Within r2SCAN+rVV10, Tb2In3Pb3 (Pmmm) is found to have a density of 10.21 g/cm³, an energy above competing phases of 13 meV/atom and a states at Fermi level of 0.41 per eV per atom.

Within HSE06, RbZnScS3 (Cmcm) is found to have a calculated band gap of 3.2 eV.

Within HSE06, Sr$_{6}$PbO$_{8}$ (#225) is found to have a formation energy of -2.4 eV per atom.

Within r2SCAN, Ag$_{2}$In$_{2}$TeS$_{3}$ (#5) is found to have a shear modulus of 15 GPa and a Young's modulus of 40 GPa.

Within r2SCAN+rVV10, Sc$_{5}$Sn$_{2}$Bi$_{2}$ (#64) is found to have a bulk modulus of 71 GPa.

The (110) surface of ScAg4 (I4/m) was studied in r2SCAN, where its work function equals 4.2 eV.

Within HSE06 with spin-orbit coupling where it matters, at 300 K, CuCdGaS$_{3}$ (#9) (carriers: holes) is found to have a density-of-states mass of the holes in HSE06 of 1.27 mₑ.

RbTbSe$_{2}$ (#166) was studied in r2SCAN+rVV10, where its bulk modulus equals 42 GPa.

Be8Si8Sb15Te (C2) was studied in HSEsol, where its calculated band gap equals 0.0 eV.

a Ba$_{4}$Sn$_{11}$NbO$_{16}$(001) slab (#6) was studied in r2SCAN, where its surface energy equals 0.3 J/m².

Cs$_{2}$(OH)Cl (#11) was studied in G₀W₀@r2SCAN, where its calculated band gap by G0W0 equals 6.96 eV.

Within r2SCAN+D4, Nb$_{5}$Se$_{2}$ (#139) is found to have a volume of 19 Å³ per atom.